First-principles data

Task: estimate the DFT (PBEsol) result for a neutral H interstitial (H_i) in dolomite-type CaB2SnO6 (calculated in a cell of 40 atoms).
Answer: total spin moment per cell 1 μ_B

Task: estimate the r2SCAN-L result for a Re dopant on a Zn site (Re_Zn) in LN-type ZnSnO3 (on 1 of 8 sublattice sites).
Answer: total spin moment per cell 3 μ_B

Q: What does r2SCAN+rVV10 give for Sb substituting for Se (site 1 of 3) in Ag3PSe4 in Pmn21 (1 in 16)?
A: The total spin moment per cell is 1 μ_B and the maximum local spin moment is 0.257 μ_B.

Q: What does DFT (r2SCAN) give for Ga substituting for Sn in Li2SnGeS4 in Cm (1 in 4) (remark: doubtful)?
A: The total spin moment per cell is 1 μ_B and the maximum local spin moment is 0.264 μ_B.